Simulation summary

| Crystal | Symmetry | System | Method | Result |
|---|---|---|---|---|
| Ba3La6CoIr2 | P-31m | - | DFT-PBEsol | density of states within about 0.4 eV of the Fermi level 1.024 states/eV per atom; shear modulus (Hill average) 10.75 GPa; Young's modulus (Hill average) 27.91 GPa; elastic constant C11 50.58 GPa; elastic constant C12 20.44 GPa; elastic constant C13 12.28 GPa |
| ordered Hf1.5Ti0.5CTe | P-3m1 | - | SCAN+rVV10 | density of states within about 0.4 eV of the Fermi level 0.257 states/eV per atom |
| VOBr2 | Immm | no spin | MVS | density of states within about 0.4 eV of the Fermi level 0.654 states/eV per atom |
| La4AgS7 | C2/m | - | WC | density of states within about 0.4 eV of the Fermi level 0.073 states/eV per atom |
| NbB | Pnma | - | DFT-PBEsol | density of states within about 0.4 eV of the Fermi level 0.232 states/eV per atom; shear modulus (Hill average) 210.0 GPa; Young's modulus (Hill average) 503.4 GPa; Poisson's ratio (Hill average) 0.199; longitudinal speed of sound in a polycrystal 8.537 km/s; transverse speed of sound in a polycrystal 5.236 km/s |
| UOsGa5 | P4/mmm | +3% biaxial strain in the (100) plane | DFT-HSE06 | density of states within about 0.4 eV of the Fermi level 0.306 states/eV per atom; largest spin moment on one atom 2.260 μB |
| LuPdAl | Pnma | - | PBEsol+SOC | density of states within about 0.4 eV of the Fermi level 0.478 states/eV per atom |
| orthorhombic Cr3C2 | - | - | DFT (LDA) | density of states within about 0.4 eV of the Fermi level 0.701 states/eV per atom |